Calculated properties

matlockite-type barium fluorochloride in P4/nmm, tetragonal
functional: r2SCAN+rVV10
magnetic moment: 0.00 μB/atom

Al2Li3Mg3Si in P-62m, hexagonal
functional: DFT (r2SCAN)
ρ_calc: 1.80 g/cc
energy above the lowest-energy combination of other phases: 77 meV per atom
crystal binding energy relative to isolated atoms: 2.52 eV atom⁻¹
DOS at the Fermi level: 0.23 per eV per atom